Computed values

PBEsol run on Fe-Mn-Pt compound FeMn2Pt (Pmmm), same cell size and shape as FePd2Pt finished: calculated band-gap energy = 0.0 eV
PET-OMAD-S (machine-learned potential) run on ordered Ba0.5Sr0.5HfO3 (I-42m), ε_biax = -1% in the (110) plane finished: volume = 14 Å3/atom
PET-OMAD-S (machine-learned potential) run on Au4InAg (R3) (remark: without LO-TO splitting) finished: ω_max(Γ) = 152 1/cm
PW91 run on ordered AlP0.5As0.5 (R3m) finished: directional harmonic mean hole mass ⟨1/mh*⟩⁻¹ = 0.277 m₀
PBEsol run on ordered BaTi0.5Hf0.5O3 (Fm-3m), at 8 GPa finished: calculated band-gap energy = 2.5 eV; vs measured: BaTi0.5Hf0.5O3 (alloy, amorphous): optical gap = 4.6 eV (film, direct allowed transition fit, spectroscopic ellipsometry)
PBE run on 2H-SiC (P63mc) finished: calculated Eg^dir = 3.972 eV; vs measured: SiC (cubic, F-43m): smallest direct gap = 6.0 eV (300 K)
PBE run on Sc4Ga3BN8 (Pm) finished: CBM effective mass = 0.34 m₀
PBEsol run on MgP2TiS6, isolated sheet (remark: not the ground state) finished: work function φ = 4.5 eV
MACE-MPA-0 (machine-learned potential) run on Li2CdTa2O7 (I4/mmm) finished: minimum optical phonon frequency ω_min at the Γ point (imaginary modes negative) = -61.19 1/cm
MACE-MPA-0 (machine-learned potential) run on Sn2Si3C5 (R3m) finished: minimum optical phonon frequency ω_min at the Γ point (imaginary modes negative) = 70.09 1/cm
PET-OMat-S (machine-learned potential) run on titanium lead silicide Ti2PbSi (Pmn21) finished: ΔEf = -0.1 eV per atom
PBE run on InNO4 (P3221), -3% uniaxial strain along [11-20] finished: mean lateral strain ε_lat = 0.771 %